Calculated properties

When SnSb$_{2}$Te$_{4}$ in R$\bar{3}$m is calculated with r2SCAN+rVV10, the calculated widest gap near the Fermi level is 0.400 eV and the calculated gap between filled and empty levels is 0.400 eV.